HfAuGeSi (No. 129) | r²SCAN | density of states within about 0.4 eV of the Fermi level: 0.384 states/eV per atom
LaCoGe3 (No. 107) | PBEsol | density of states within about 0.4 eV of the Fermi level: 0.381 states/eV per atom
MnNiSeS (Pmm2), 3 + 3 superlattice | rev-vdW-DF2 (remark: doubtful: differences from other cells or methods may come from unequal k-meshes, smearings or other settings) | density of states within about 0.4 eV of the Fermi level: 0.739 states/eV per atom
VCoSiGe (No. 11), periodic 2/2 multilayer | r²SCAN | density of states within about 0.4 eV of the Fermi level: 0.691 states/eV per atom
Pt3PdCoNiSi3Ge3 (No. 1), periodic 2/2 multilayer | HSE06 | density of states within about 0.4 eV of the Fermi level: 0.125 states/eV per atom
LaNiGe2 (No. 63) | HSEsol | density of states within about 0.4 eV of the Fermi level: 0.323 states/eV per atom
O1-lithium titanium disulfide | PBEsol | density of states within about 0.4 eV of the Fermi level: 0.456 states/eV per atom
Mn3Fe3Ge2 (Pmmm), 1 + 1 superlattice | r²SCAN | density of states within about 0.4 eV of the Fermi level: 0.839 states/eV per atom | spin polarisation near the Fermi level: -8.43 % | largest spin moment on one atom: 2.716 μB
ordered Ba0.5Sr0.5Sb2 (No. 6), periodic 1/1 multilayer | MS-PBEl | density of states within about 0.4 eV of the Fermi level: 0.193 states/eV per atom
ScNi (No. 221) | r²SCAN | density of states within about 0.4 eV of the Fermi level: 0.635 states/eV per atom
Mn2FeGa (No. 123) | PBEsol | density of states within about 0.4 eV of the Fermi level: 0.885 states/eV per atom | spin polarisation near the Fermi level: 13.52 % | shear modulus (Hill average): 80.51 GPa | Young's modulus (Hill average): 211.3 GPa | elastic constant C11: 302.0 GPa | elastic constant C12: 92.25 GPa
NiAs-type AlAs (P63/mmc) | r²SCAN | density of states within about 0.4 eV of the Fermi level: 0.188 states/eV per atom
ordered AgZn0.5Cd0.5In0.5Ga0.5 (No. 6), periodic 1/1 multilayer | r²SCAN+SOC | density of states within about 0.4 eV of the Fermi level: 0.293 states/eV per atom
Ca2Pt2Zn (No. 71) | r²SCAN | density of states within about 0.4 eV of the Fermi level: 0.370 states/eV per atom
Co2CuPtNi2Si6 (No. 6), periodic 1/1 multilayer | PBEsol | density of states within about 0.4 eV of the Fermi level: 0.462 states/eV per atom
Hf4Zr3Ti3Rh2 (R-3m), 1 + 1 superlattice | PBEsol | density of states within about 0.4 eV of the Fermi level: 1.125 states/eV per atom